According to transition-state theory on r2SCAN+rVV10, the reaction O-SiH2(NHtBu)* + NH3 → O-SiH(NH2)(NHtBu)* + H2 (co-reactant's ligand exchange; following O-H* + SiH2(NHtBu)2 → O-SiH2(NHtBu)* + tBuNH2; the grafted Si is bonded to one O of the surface) on α-cristobalite SiO2(101) with 4.9 single silanols per nm² (1.63 nm² cell) (remark: this method missed its lab check on barriers; a higher saddle may lie on the way) has a log10(k/s⁻¹) from the adsorbed state at 300 °C of -1.4 and a log10(k/s⁻¹) from the adsorbed state at 400 °C of 0.4.